First-principles data

* the reaction O3* → O2* + O* on Ru(10-11): harmonic transition-state theory on r2SCAN+rVV10//rev-vdW-DF2 (remark: the same calculation in rev-vdW-DF2 missed its lab check on barriers; it probably has a faster way to split; no saddle, as the path falls straight to the products; a reactant or product has no intact minimum) log10 of the backward rate constant in s⁻¹ (300 °C, per site at unit coverages) -11.5
* isolated Fe atom on a suspended pristine GaSe monolayer, at its landing site: r2SCAN+rVV10 Bader charge of Fe 0.40 e, Hirshfeld moment of Fe 3.51 μB, net spin moment 4 μB, shortest Fe-Se distance 2.61 Å
* α-quartz SiO2(10-10) with 7.6 vicinal silanols per nm², etch step (*O)3Si(OH) + HF(g) + HF(g) → (*O)3SiF + HF(g) + H2O(g) (HF replacing OH, with a second HF as the proton's relay), computational cell spanning 1.31 nm² in the surface plane: transition-state theory on rev-vdW-DF2//r2SCAN+rVV10 (remark: r2SCAN+rVV10 missed its lab check on barriers; the products lie above the transition state) log10 of the rate constant of crossing the barrier in s⁻¹ (from the adsorbed state, 25 °C) -6.0, log10 of the rate constant of crossing the barrier in s⁻¹ (from the adsorbed state, 250 °C) 1.7, log10 of the rate constant of crossing the barrier in s⁻¹ (from the adsorbed state, 600 °C) 5.8
* InGaZnO4 (P2/m, monoclinic), tin–oxygen complex (Sn_Ga–O_i), chemically ordered cations, lowest-energy relaxed structure in each charge state: r2SCAN (remark: not checked against measurements) relaxation volume (charge -1, Fermi level at the valence band top) 17.1 Å³, relaxation volume (charge -1, Fermi level at the conduction band bottom) 13.9 Å³, slope of the formation energy with tensile biaxial strain in the (001) plane (charge -1, Fermi level at the valence band top) -281 meV/%, slope of the formation energy with tensile strain under uniaxial stress along [100] (charge -1, Fermi level at the valence band top) -76 meV/%
* TiI3(a) → TiI2(a) + I(a) on TiN(100)-N/Ti: optB88-vdW//rev-vdW-DF2 (remark: this method puts whole depositions too far uphill) reaction energy (each species adsorbed separately) 0.39 eV
* gas-phase reaction GaH2(SiH3) → GaH(SiH3) + H: a collision-limit estimate on r2SCAN-D4//PBE0-D3(BJ) (remark: not checked against measurements) log10 of an upper bound on the high-pressure rate constant in s⁻¹ (200 °C) -18.6, log10 of an upper bound on the high-pressure rate constant in s⁻¹ (300 °C) -12.5, log10 of an upper bound on the high-pressure rate constant in s⁻¹ (400 °C) -8.2
* reaction Si(CH3)(OCH(CH2N(CH3)2)(CH3))* → dmap* + SiCH3* on Cu(111), dmap: 1-dimethylamino-2-propoxide: r2SCAN+rVV10//rev-vdW-DF2 (remark: not checked against measurements) reaction energy (each species adsorbed separately) 0.47 eV
* F-43m phase of InAs with S-for-As substitution at 6.25% of the As positions (doping level 1.1×10²¹ cm⁻³), neutral dopants in a periodic supercell, lattice constants fixed at the undoped r2SCAN+rVV10 values, without SOC: LAK on r2SCAN geometries (remark: not checked against measurements; the sampled k-points may miss some valleys) Fermi level above the conduction band edge 1.298 eV
* hydroxylated α-Al2O3(0001) surface with 15.3 bridging OH groups per nm², band of the umbrella of CH3 bonded to O (3 modes per cell) at the reacting site after the step O-H* + Hf(OMe)4 → O-Hf(OMe)3* + MeOH, cell covering 1.4 square nanometres: r2SCAN+rVV10 (remark: such values missed their lab check in r2SCAN+rVV10; the product may have lower forms) harmonic wavenumber of the band's lowest mode 1455 cm-1, harmonic wavenumber of the band's highest mode 1463 cm-1
* amorphous In-Ga mixed oxide with a molar In-to-Ga ratio of 1:1, O atom (bonded to 3 In; 2.68 Å from the defect) at an O vacancy holding one H (charge +1; as H on metal; the missing O was bonded to 4 In; nearest metals In at 2.2 Å, In at 2.3 Å, In at 2.4 Å, In at 2.5 Å and In at 3.7 Å): HSE06 on r2SCAN geometries (remark: such values missed their lab check; a learned potential made the glass) quadrupole coupling C_Q of ¹⁷O 4.85 MHz
* gas-phase reaction TiCl2(NMe2)2 → TiCl2(NMe2) + NMe2: PBE0-D3(BJ) Ti-N distance to the leaving ligand in the reactant 1.851 Å, total Wiberg-Mayer bond order to the leaving ligand 1.12, relaxed force constant of the bond that breaks 361 N/m, Bader charge on the leaving ligand in the reactant -0.39 e, electronic dissociation energy to unrelaxed fragments 334 kJ/mol
* dimer-reconstructed Si(100)-(2×1) surface with each dimer atom capped by one Br, etch step (*Si)2SiBr2 → the surface without it + SiBr2(g) (SiBr2 leaving; once the site has reacted with 1 HBr), simulation cell with a 1.18 nm² cross-section parallel to the surface: HSE06-D3(BJ)//r2SCAN+rVV10 (remark: not checked against measurements; includes the strain of a crowded layer) reaction energy (to the adsorbed products, before desorption) 1.88 eV